At the hybrid DFT (HSE06) level, the tetragonal Fr$_{2}$NbSeBr$_{5}$(100) surface (I4mm, no. 107) (11.3 Å film) shows a calculated smallest direct gap of 2.413 eV.